First-principles data

formula; theory; remark; VBO (film − the substrate) [eV]; CBO (film − the substrate) [eV]
orthorhombic Sc2Te3(001) on an orthorhombic BaTiO3(010) substrate; r2SCAN+rVV10 with HSE06 band edges; -; 3.09; -0.09
tetragonal MnO2(110) on a cubic CdSe(110) substrate; r2SCAN+rVV10 with HSE06 band edges; -; -1.10; -0.72
orthorhombic GdAlO3(110) on an α-B6O(10-11) substrate; r2SCAN+rVV10 with HSE06 band edges; 4f levels left out; -2.28; 1.75
chalcopyrite ZnSnSb2(100) on a cubic InSb(100) substrate, fit 2; r2SCAN+rVV10 with HSE06 band edges; not checked against measurements; 0.09; 0.37
tetragonal AgInS2(101) on a tetragonal CuInSe2(101) substrate; HSE; not checked against measurements; -0.73; -0.01
cubic CuBr(110) on a cubic ZnS(110) substrate; HSE; not checked against measurements; 1.09; -0.14
Fd-3m La2Hf2O7(110) on Pm-3m Sr3BiN(110); r2SCAN+rVV10 with HSE06 band edges; -; -4.05; 1.13
tetragonal CuInS2(110) on a cubic RbCl(110) substrate; r2SCAN+rVV10 with HSE06 band edges; -; 3.13; -1.97